compound; symmetry; theory; result; measured
hexagonal OSr; #194; DD-r2SCANH; calculated band gap 5.43 eV; OSr (Fm-3m): band gap 5.8 eV
BaInAl3; F222; DFT (PBEsol); volume per atom 24.4 Å^3/atom; -
YCuZn; C2/m; r2SCAN meta-GGA; "N(E) within ~0.2 eV of EF 0.604 states/eV per atom; unscreened plasma energy averaged over polarisation directions 4.153 eV; product of resistivity and electron mean free path, averaged over directions 14.36 10⁻¹⁶ Ω m²"; -
hexagonal AgBa2LiP2; #187; PBE0-1/3; calculated smallest valence-to-conduction band gap at the same k-point 2.472 eV; -